Calculated properties

Ge3TeSe2 (space group P3m1), temperature: 600, bands: hse06, carriers: electrons, doping: 19 by strained cells' stresses (r²SCAN+rVV10) -> longitudinal elastic constant cl (input to AMSET) 76 GPa